PBE0-D3(BJ)//ωB97X-D3(BJ) run on the gas-phase dissociation TiCl4(NCMe) → TiCl3(NCMe) + Cl, NCMe: acetonitrile (remark: not checked against measurements) finished: bond dissociation energy at 0 K = 3.08 eV